Calculated properties

Crystal, Space group, Functional, Result
AgBaCrTe3, "P21/m, No. 11", r²SCAN+rVV10, bulk modulus 42 GPa
FrLiS, "P4/nmm, No. 129", r²SCAN+rVV10, electron mass (in the ab plane) 0.36 m_e; electron mass (along c) 0.57 m_e